(11-20) trigonal Si2GeSn surface (P3m1, No. 156), H-terminated 8.1 Å slab by DFT (PBEsol) → film thickness t between the outermost non-hydrogen atom centers 6.421 Å, minimum interatomic distance excluding H atoms 2.356 Å
Ba2In2O5 (Ima2), neutral O vacancy (site 1 of 3), 36-atom cell, from the pure elements by r2SCAN+D4 (remark: doubtful: it includes the strain energy of another functional's geometry) → defect formation enthalpy ΔHf 3.68 eV
orthorhombic CoTiSi (Pnma, No. 62) by MACE-MPA-0 (machine-learned potential) → V/N 13.1 Å^3/atom
Ti2Ni, (111)-oriented film, thickness ≈ 10 Å, W substituted for the outermost Ti by SCAN → calculated Eg 0.00 eV
monoclinic Al4N3F3 (C2, No. 5) by DFT (r2SCAN) → average electron effective mass 0.36 m_0
NaLiAl2Si4O12 (C2) by SevenNet-0 (machine-learned potential) → polycrystalline shear wave velocity 4.801 km s⁻¹, Debye temperature (elastic) 730.0 K
monoclinic Sn2GeSiO8 (C2/m, No. 12), neutral point defect Ge_Sn, 36-site supercell by DFT (r2SCAN) → calculated maximum bandgap in the neighbourhood of the Fermi energy 2.077 eV, calculated gap between the highest occupied and lowest unoccupied levels 2.077 eV
MoReS2Te2 (Imm2), (110) surface, 10.1 Å film by DFT (PBEsol) → mean NN distance 2.450 Å, film thickness measured between the outermost atomic centers 9.137 Å, separation of the closest pair of atoms 2.272 Å
thortveitite-type manganous pyrophosphate by PBEsol+U → highest spin moment of any atom 4.521 μB
WMoSe4, sheet by DFT (PBEsol) → ionization potential 5.25 eV
(11-20) trigonal ZnCdTe2 surface (P3m1, No. 156), film thickness 4.5 Å by DFT (PBE) → mean NN distance 2.652 Å, film thickness measured between the outermost atomic centers 2.943 Å, separation of the closest pair of atoms 2.603 Å
YNbO4 (P2/c) by DFT (PBEsol) → separation of the closest pair of atoms 1.858 Å